Computed values

Q: What does LDA+U+SOC give for orthorhombic UO₂Br in Cmcm?
A: The net spin moment is 0.2 μB/atom.

Q: What does r2SCAN+SOC give for tetragonal Ba₂Mn₃As₂O₂ in I4/mmm (remark: not the ground state)?
A: The net spin moment is 1.1 μB/atom.

Task: estimate the r2SCAN+D3(BJ)-ATM result for rhombohedral hafnium zirconium vanadium telluride HfZrVTe₆ in R3.
Answer: net spin moment 0.2 μB/atom

Task: estimate the HSE06 hybrid DFT result for monoclinic gadolinium platinum aluminum germanide GdPtAl₄Ge₂ in C2/m.
Answer: net spin moment 0.9 μB/atom

Q: What does GGA-PBEsol give for the (100) surface of tetragonal RuCo₄Ni₂ intermetallic in I4mm (5.0 Å thin film) (remark: doubtful: the cells may differ in a second way, such as a distortion that only some of them made, so their differences needn't come from the stated change)?
A: The net spin moment is 1.2 μB/atom.

Task: estimate the HSE06 hybrid DFT result for the monoclinic chromium manganese zinc fluoride Cr₂MnZnF₈(100) surface in C2/m (10.2 Å thin film) (remark: not the ground state).
Answer: net spin moment 1.1 μB/atom

Q: What does HSE12 give for the (110) surface of tetragonal Hf₂FeCu intermetallic in P4/mmm (4.4 Å thin film)?
A: The net spin moment is 0.1 μB/atom.

Task: estimate the DFT-LDA result for the (110) surface of cubic UNi₂In intermetallic in Fm3̄m (4.5 Å thin film).
Answer: net spin moment 0.5 μB/atom

Q: What does r2SCAN meta-GGA give for orthorhombic manganese cobalt boride MnCo₃B₂ in Fmm2?
A: The net spin moment is 1.1 μB/atom.

Q: What does LDA (VWN) give for the (111) surface of CrRh3 in Pm-3m (4.3 Å film) (remark: doubtful)?
A: The net spin moment is 0.4 μB/atom.

Task: estimate the r2SCAN meta-GGA result for a (0001)-oriented film of CrAl₃ intermetallic (~9 Å thick).
Answer: net spin moment 0.8 μB/atom

Q: What does r2SCAN+D3(BJ) give for a 2D sheet of trigonal manganese cobalt oxide Mn₂CoO₆ in P3̄1m (layer count 2)?
A: The net spin moment is 0.8 μB/atom.

Task: estimate the HISS result for a (100)-oriented film of Mg₂Ru₂Sn intermetallic (~10 Å thick, indexed on the ordered crystal's axes, outermost Mg replaced by Cd) (remark: doubtful: the cells may be in different spin or electronic states, so their differences needn't come from the stated change).
Answer: net spin moment 0.2 μB/atom

Q: What does GGA-PBEsol give for orthorhombic neptunium diantimonide (NpSb₂) in Cmce?
A: The net spin moment is 1.2 μB/atom.

Task: estimate the GGA-PBEsol result for a (101) film of Fe2Co4CGe2 (about 12 Å thick ({111} on the underlying cubic axes)) (remark: doubtful).
Answer: net spin moment 0.2 μB/atom

Q: What does HSE06 hybrid DFT give for the (11-20) surface of La2RuAlO6 in R-3 (8.3 Å film)?
A: The net spin moment is 0.1 μB/atom.

Q: What does WC give for Ni2AuZn in P4/mmm?
A: The net spin moment is 0.1 μB/atom.

Task: estimate the SOGGA result for the (100) surface of CoAlGe in P4/nmm (7.8 Å film).
Answer: net spin moment 0.0 μB/atom

Task: estimate the HSE06 hybrid DFT result for hexagonal iron indium gallium boride Fe₆InGaB in P6̄.
Answer: net spin moment 1.8 μB/atom

Q: What does HSE06 hybrid DFT give for the (11-20) surface of CrWCN in P3m1 (4.2 Å film)?
A: The net spin moment is 0.5 μB/atom.

Q: What does r2SCAN meta-GGA give for the (101) surface of Sc2ZrCo3 in P4/mmm (11.8 Å film)?
A: The net spin moment is 0.2 μB/atom.

Task: estimate the DFT-LDA result for a (10-10) film of ScCoGe (about 11 Å thick (on the ordered crystal's own axes), with Ti for the outermost Sc).
Answer: net spin moment 0.0 μB/atom

Task: estimate the r2SCAN+rVV10 result for monoclinic Cs₂CuAgCrTe₄ in Cm.
Answer: net spin moment 0.3 μB/atom

Q: What does HSE06 hybrid DFT give for the (112̄0) surface of trigonal CoNi₄Cu₃ intermetallic in P3m1 (6.2 Å thin film)?
A: The net spin moment is 0.7 μB/atom.